Simulation summary

Co2RuTa (I4/mmm), +1.6% biaxial strain in the (001) plane
functional: LDA (VWN)
DOS within ~0.2 eV of E_F: 0.965 states/eV per atom
avg. Fermi velocity v_F: 2.666 10⁵ m/s

TiCoCu (I4mm), +2.4% biaxial strain in the (001) plane
functional: r2SCAN
DOS within ~0.2 eV of E_F: 0.689 states/eV per atom
avg. Fermi velocity v_F: 2.381 10⁵ m/s
DOS spin polarization near E_F: -49.77 %
maximum site-projected spin moment: 1.307 μB
E_strained − E_unstrained: 10.89 meV per atom
average in-plane stress (tensile positive): 5.672 GPa

SnCu2Pd2 (C2/m)
functional: MS-B86bl
DOS within ~0.2 eV of E_F: 0.384 states/eV per atom

Ru4Hf3Sb (R-3m)
functional: PBEsol
DOS within ~0.2 eV of E_F: 0.811 states/eV per atom

CuZr2Hf (P4/mmm)
functional: WC
DOS within ~0.2 eV of E_F: 0.807 states/eV per atom

Pd6FeSb (P4/mmm), +1.5% biaxial strain in the (001) plane
functional: PBEsol
DOS within ~0.2 eV of E_F: 0.664 states/eV per atom
DOS spin polarization near E_F: -38.78 %
maximum site-projected spin moment: 3.441 μB
E_strained − E_unstrained: 3.900 meV per atom
average in-plane stress (tensile positive): 2.726 GPa

CuCoRu6 (Pm-3)
functional: r2SCAN-L
DOS within ~0.2 eV of E_F: 1.300 states/eV per atom
DOS spin polarization near E_F: 6.52 %
maximum site-projected spin moment: 1.481 μB

Rh2Eu (Fd-3m), -2.4% biaxial strain in the (001) plane
functional: WC
DOS within ~0.2 eV of E_F: 2.558 states/eV per atom
DOS spin polarization near E_F: 76.24 %
maximum site-projected spin moment: 6.546 μB

K2TiN2 (P-3m1)
functional: LDA
DOS within ~0.2 eV of E_F: 0.412 states/eV per atom
Hill shear modulus: 16.64 GPa
E_VRH: 43.96 GPa
second-order elastic constant C11: 161.8 GPa
second-order elastic constant C12: 45.99 GPa
second-order elastic constant C13: 4.30 GPa

ordered Ta0.5Nb0.5N (Imm2), +0.8% biaxial strain in the (001) plane
functional: r2SCAN
DOS within ~0.2 eV of E_F: 0.039 states/eV per atom
E_strained − E_unstrained: 3.177 meV per atom
average in-plane stress (tensile positive): 6.096 GPa

Ni2PtFeMn2 (P4mm)
functional: PBEsol+SOC
DOS within ~0.2 eV of E_F: 0.738 states/eV per atom
maximum site-projected spin moment: 3.456 μB
maximum on-site orbital magnetic moment (absolute value): 0.063 μB

MoIr3 (P63/mmc)
functional: MS2
remark: doubtful: the average over energy may be far from the value at the Fermi level itself, and can even change the other way
DOS within ~0.2 eV of E_F: 0.584 states/eV per atom